rev-vdW-DF2 gives the band of the symmetric N-H stretch of NH2 bonded to two Hf (3 modes per cell) at the reacting site before the step N-H* + HfCl4 → N-HfCl3* + HCl on aminated monoclinic HfO2(001) with surface densities of 3.8 bridging NH2/nm² and 3.8 bridging OH/nm² (cell area 1.1 nm²) (remark: such values missed their lab check in r2SCAN+rVV10) a harmonic band position averaged over modes with intensities as weights of 3377 cm⁻¹. DFT-PBEsol gives the band of the umbrella of CH3 bonded to Si (3 modes per cell) at the reacting site before the step O-H* + HfCl4 → O-HfCl3* + HCl on α-cristobalite SiO2(101) surface with 2.4 trimethylsiloxy and 2.4 OH groups per nm² (cell area 1.6 nm²) (remark: such values missed their lab check in r2SCAN+rVV10; one of several forms of this termination) a harmonic band position averaged over modes with intensities as weights of 1211 cm⁻¹. rev-vdW-DF2 gives the band of the antisymmetric C-H stretch of CH3 bonded to Si (the higher in wavenumber of 2 such; 2 modes per cell) at the reacting site after the step SiMe3(NMe2) → SiMe3* + NMe2* on clean (0001) surface of the β polymorph of Si3N4 (cell area 1.5 nm²) (remark: such values missed their lab check in r2SCAN+rVV10; the product may have lower forms) a harmonic band position averaged over modes with intensities as weights of 3104 cm⁻¹. DFT (r2SCAN) gives B on Ga's site next to interstitial Be in wurtzite GaN [P63mc] (charge 0, C1 but nearly Cs symmetry, local vibrational mode: the 8th highest of 13, mostly of atoms other than the defect's B and Be, in a phonon gap) (remark: its lab check passed, but had no case like this) a harmonic frequency of 498 cm⁻¹. RPBE at r2SCAN's lattice gives a S–N defect pair (S_Si–N_i) in Si (charge 0, Cs symmetry, local vibrational mode: the 2nd highest of 3) (remark: may depend on the cell's size and k-points) a harmonic frequency of 658 cm⁻¹. DFT (r2SCAN) gives a C–O defect pair (C_i–O_i) in 4H-SiC (4H polytype, charge -1, Cs symmetry, further mode above the host's phonon bands: the 2nd highest of 2, largest on a C with 4 Si as neighbours) a harmonic frequency of 994 cm⁻¹. r2SCAN+rVV10 predicts that the band of the bend of CH bonded to two C and Ru (mixed with the C-C stretch of CH bonded to two C and Ru; C-C stretch of CH bonded to two C; the 4th highest in wavenumber of 6 such; 2 modes per cell) at the reacting site before the step C5H5* + H* → CpH (earlier: CpH dissociates at a bond to H) on bare (0001)-oriented Ru (cell area 1.0 nm²) (remark: such values missed their lab check in r2SCAN+rVV10) has a harmonic band position averaged over modes with intensities as weights of 956 cm⁻¹ and a harmonic vibrational frequency upon H-to-D isotopic substitution of 743 cm⁻¹. rev-vdW-DF2 predicts that the band of the bend of CH bonded to two C and Ru (mixed with the C-C stretch of CH bonded to two C and Ru; the highest in wavenumber of 5 such; one mode per cell) at the reacting site after the step Ru(EtCp)2 → C14H17Ru* + H* (Ru(EtCp)2 dissociates at a C-H bond of an ethyl's CH3) on bare (111)-oriented Ir (cell area 1.0 nm²) (remark: such values missed their lab check in r2SCAN+rVV10; the product may have lower forms) has a harmonic vibrational frequency of 1383 cm⁻¹. RPBE at r2SCAN's lattice gives a C–Ga defect pair (C_O–Ga_Al) in alpha-Al2O3 [R-3c, #167] (charge 0, C1 symmetry, local vibrational mode: the only one) (remark: its lab check passed, but had no case like this; may lie within the host's longitudinal optical band) a harmonic frequency of 909 cm⁻¹. DFT-PBEsol predicts that the band of the umbrella of CH3 bonded to N (2 modes per cell) at the reacting site before the step NMe2* → NMe* + CH3* (earlier: NMe2 is adsorbed alone) on bare (110)-oriented Mo (cell area 1.1 nm²) (remark: such values missed their lab check in r2SCAN+rVV10) has a harmonic band position averaged over modes with intensities as weights of 1382 cm⁻¹. r2SCAN+rVV10 gives the band of the bend of GeH bonded to three Ge (2 modes per cell) at the reacting site after the step SiH3CH3(g) → SiH2CH3* + H* (at the two atoms of one dimer (bare Ge and bare Ge)) on clean Ge(001)-(2×1) surface (cell area 2.6 nm²) (remark: the product may have lower forms) a harmonic band position averaged over modes with intensities as weights of 557 cm⁻¹ and a harmonic vibrational frequency upon H-to-D isotopic substitution of 398 cm⁻¹. HSE06 at r2SCAN's lattice gives a Ga–N defect pair (Ga_Zr–N_O) in monoclinic ZrO2 (charge +3, at a 3-fold site of O, C1 symmetry, local vibrational mode: the 2nd highest of 2, mainly a stretch of O-N) (remark: its lab check passed, but had no case like this) a harmonic frequency of 1095 cm⁻¹. DFT (r2SCAN) gives a Be–H defect pair (Be_Ga–H_i) in GaSb (charge 0, C3v symmetry, local vibrational mode: the 4th highest of 4, a bend or wag of H across its bonds to Be and Sb, 2-fold degenerate) a harmonic frequency of 262 cm⁻¹. rev-vdW-DF2 gives the band of the Ga-O stretch of O bonded to Ga, In and Zn (mixed with the Zn-O stretch of O bonded to two Ga and two Zn; one mode per cell) at the reacting site before the step O-H* + O-ZnEt* → (O)2Zn* + C2H6 (earlier: ZnEt2 binds at O-H and loses Et as C2H6) on amorphous InGaZnO4 with a surface OH density of 6.9 nm⁻² (cell area 1.2 nm²) (remark: such values missed their lab check in r2SCAN+rVV10; one small patch, and a learned potential made the glass; less sure, as it couples to atoms that were held) a harmonic vibrational frequency of 492 cm⁻¹.